Calculated properties

Q: What does ωB97M-V//r2SCAN+rVV10 give for BH3 adsorbed on Si(111), with one H on each top Si atom (coverage 0.87 per nm², intact) (remark: not checked against measurements)?
A: The adsorption energy (against half a free B2H6 molecule) is 0.31 eV.